Computed values

When the H<sub>i</sub>–Zn<sub>Al</sub> pair in sapphire (Al<sub>2</sub>O<sub>3</sub>) (charge -1, spin 1/2, about C3 symmetry, nucleus: Al with 6 O at 1.86 to 1.98 Å, 2.79 Å from the atom with the most spin, mean of 6 alike) is calculated with PBEsol on HSE06 geometries (remark: this charge is never the stable one), the e²qQ/h of ²⁷Al is -3.76 MHz and the atomic spin population (Voronoi partitioning) is -0.001 electrons.
We ran r²SCAN on HSE06 geometries on Hf on Al's site next to Hf on Al's site in wurtzite AlN (P63mc) (charge 0, spin 1, about Cs symmetry, nucleus: Al with 4 N at 1.88 to 1.91 Å, 3.04 Å from the atom with the most spin) (remark: the ground state is unsure) and found that its e²qQ/h of ²⁷Al is 2.95 MHz and its atomic spin population (Voronoi partitioning) is 0.082 electrons.